First-principles data

Crystal & Symmetry & System & Method & Remark & Energy of substitution [eV] \\
\hline
MgAl2TiO6 & R3 & H substituting for O (site 1 of 2), 1 in 24 & r²SCAN & - & 5.62 \\
InGa5N5As & Cm & Sn substituting for Ga (site 2 of 5), 1 in 15 & GGA-PBEsol & - & 1.68 \\
Ba$_{5}$Ag$_{3}$ & P6$_{3}$/mcm & Ca$_\text{Ba}$ center (14-fold site), 1-in-20 replacement & GAM & doubtful: it includes the strain energy of another functional's geometry & -0.09 \\
double perovskite strontium aluminum niobate & - & Cr$_\text{Al}$ center, 1-in-4 replacement & HSE & doubtful: it includes the strain energy of another functional's geometry & 1.93 \\
La2CuSbS5 & Ima2 & Bi substituting for Sb, 1 in 4 & PBEsol+D3(BJ) & doubtful: it includes the strain energy of another functional's geometry & -0.07 \\
Ba$_{3}$CaNi & R-3m & Co$_\text{Ni}$ center, 1-in-7 replacement & PET-OMat-S (machine-learned potential) & - & 0.99 \\
Cu3AsS4 & Pmn21 & Ir substituting for As, 1 in 4 & PET-OMat-S (machine-learned potential) & - & 0.37 \\
TaB2 & P-3m1 & Mg substituting for Ta, 1 in 18 & r²SCAN & - & 0.29 \\
RbCu$_{2}$Br$_{3}$ & Cmcm & I$_\text{Br}$ center (4-fold site), 1-in-12 replacement & GGA-PBEsol & - & 0.23 \\
Ag$_{2}$ZnSiO$_{4}$ & Pc & Au$_\text{Zn}$ center, 1-in-4 replacement & r²SCAN & - & 4.42 \\
In$_{2}$PAs & P4/mmm & Ge$_\text{As}$ center, 1-in-8 replacement & r²SCAN & - & 0.92 \\
Hf$_{4}$ZnInN$_{2}$ & P-6m2 & Al$_\text{Zn}$ center, 1-in-4 replacement & GGA-PBEsol & - & -0.40 \\
MgCdZn$_{2}$Te$_{4}$ & Amm2 & Al$_\text{Zn}$ center, 1-in-8 replacement & HSE & doubtful: it includes the strain energy of another functional's geometry & 1.46 \\
Ba$_{10}$Bi$_{4}$O$_{3}$ & I4/mmm & Pb$_\text{Bi}$ center (9-fold site), 1-in-8 replacement & HSE & - & 0.55 \\
AgH$_{4}$WNS$_{4}$ & I-4 & P$_\text{N}$ center, 1-in-4 replacement & HSE06+D3(BJ) & doubtful: it includes the strain energy of another functional's geometry & 2.26 \\
HP2-SiS2 & P21/c & Te substituting for Si (site 2 of 3), 1 in 12 & r²SCAN & - & 3.24 \\
NbO (niobium monoxide) & Pm-3m & Mg$_\text{Nb}$ center, 1-in-12 replacement & r²SCAN & - & 0.24 \\
TiGe$_{3}$O$_{8}$ & Pmmm & Al$_\text{Ge}$ center (site 2 of 3), 1-in-9 replacement & r2SCAN+rVV10 & - & -1.89 \\
LaScAl$_{2}$ & Fm-3m & Ti$_\text{Sc}$ center, 1-in-8 replacement & GGA-PBEsol & doubtful & 1.00 \\
Ga6PAs2Sb3 & P1 & Te substituting for Sb (site 3 of 3), 1 in 6 & GGA-PBEsol & doubtful & -0.04 \\
Pd$_{3}$Au$_{2}$Cu$_{3}$ & Pmmm & Mn$_\text{Pd}$ center (site 2 of 3), 1-in-12 replacement & MACE-MPA-0 (machine-learned potential) & - & 0.10 \\
Ga$_{6}$PAs$_{3}$Sb$_{2}$ & C2 & Cd$_\text{Ga}$ center (next to 2 As, 1 P and 1 Sb), 1-in-24 replacement & r2SCAN+SOC & doubtful: it includes the strain energy of another functional's geometry & 0.88 \\
In2Si2O7 & C2/m & Ga substituting for In, 1 in 8 & HSE & - & -0.17 \\
YV$_{6}$Sn$_{6}$ & P6/mmm & Bi$_\text{Sn}$ center (6-fold site), 1-in-18 replacement & optB86b-vdW & doubtful: it includes the strain energy of another functional's geometry & 0.77 \\